Computed values

MgPSe2S [C2/m], (001) surface, ending in 2 Se over S, from the bulk band edges
functional: r²SCAN+rVV10
electron affinity: 3.80 eV

Li₂Y₅In₉ [P4/nmm, no. 129], neutral vacant Y site (Va_{Y}), Y-rich growth conditions, 2c site at fractional coordinates (0.25, 0.25, 0.67)
functional: r²SCAN
formation energy: 1.86 eV

PbFCl-type NdSF, interstitial H (Hᵢ), in the growth environment that most promotes this defect
functional: r²SCAN with HSE06 band edges
formation energy with Fermi level in mid gap: 1.16 eV

(21-30) Nb₉PdAs₇ surface [P-6, no. 174], top layer As, then As and Nb
functional: r²SCAN
work function: 4.33 eV

LiBa2ReN4 [P21/m], (10-1) surface, ending in Ba over Li
functional: r²SCAN
surface energy: 0.34 J/m2

BiO(IO₃) [Pca2₁, no. 29], vacant O site (Va_{O}), lattice site 4a (0.12 0.22 0.39), host decomposition products as atomic reservoirs
functional: r²SCAN+rVV10 with HSE06 band edges
remark: further charges may be stable
formation energy with Fermi level at valence band top (charge +2): -1.54 eV
formation energy with Fermi level at valence band top (charge +1): 0.21 eV
formation energy with Fermi level at valence band top (charge 0): 1.47 eV

Zn2SnO4 [Cmmm], Cl on O's site, site 4g at 0.25 0 0
functional: r²SCAN with HSE06 band edges
transition level above valence band (+1/0): 2.47 eV
transition level below conduction band (+1/0): 0.01 eV

covellite CuS [P63/mmc], neutral Cu vacancy, site 2c at 1/3 2/3 0.25, Cu-rich
functional: r²SCAN
unrelaxed formation energy: 0.93 eV
change of net moment: 0.0 μB

rhombohedral LaAlO₃, Ta diffusing interstitially, 5+ charge state
functional: HSE
remark: In r2SCAN a form with the displaced host atom further from the guest, or the host further rearranged, lies up to 0.7 eV below the lowest compact form
migration barrier (in all three dimensions): 4.07 eV

In₂SbAs [P-4m2, no. 115], neutral vacant As site (Va_{As}), As-rich
functional: r²SCAN+rVV10
unrelaxed formation energy: 3.25 eV

Hg3SeS2 [Cc], (110) surface, ending in Se over Hg and Se and, on the other side, ending in Hg over S and Hg
functional: r²SCAN+rVV10
mean surface energy: 0.43 J/m²
mean tensile surface stress averaged over directions: 0.1 N/m

GdMgAg [P-62m, no. 189], Ag–Mg antisite pair, charge: 0
functional: r²SCAN
energy to exchange two nearby atoms: 0.81 eV

SnSe0.625Te0.375 [Pnma], random alloy
functional: r²SCAN+rVV10
volume: 29.2 Å³/atom

zircon-type HfSiO₄, substitutional Y on the Hf site next to substitutional F on the O site (Y_{Hf}–F_{O})
functional: r²SCAN
lowest energy found relative to the nearest pair (charge 0, 4.04 Å apart): 0.37 eV
lowest energy found relative to the nearest pair (charge 0, 4.24 Å apart): 0.29 eV
lowest energy found relative to the nearest pair (charge 0, 4.35 Å apart): 0.34 eV
lowest energy found relative to the nearest pair (charge 0, 4.53 Å apart): 0.21 eV
lowest energy found relative to the nearest pair (charge 0, 4.89 Å apart): 0.32 eV

(110) ZnSO₄ surface [Pnma, no. 62], top layer O, then O, from the bulk band edges
functional: HSE
electron affinity: 3.14 eV

Na2Ca3B5O8(SO4)2(OH)2Cl [C2/c], Li on Ca's site, site 4e at 0 0.39 0.25, in the growth that favours it most
functional: r²SCAN with HSE06 band edges
remark: further charges may be stable
formation energy with Fermi level at valence band top (charge 0): 1.78 eV
formation energy with Fermi level at valence band top (charge -1): 3.72 eV